First-principles data

When Hf6NiAlSb (I4cm) is calculated with r2SCAN, the elastic shear modulus is 51 GPa and the E-modulus is 134 GPa.
When PrIr4Ga (P-6m2) is calculated with r2SCAN, the elastic shear modulus is 83 GPa and the E-modulus is 221 GPa.
When Sr3Cd2Sb2F4 (I4/mmm) is calculated with r²SCAN+rVV10, the elastic shear modulus is 30 GPa and the E-modulus is 75 GPa.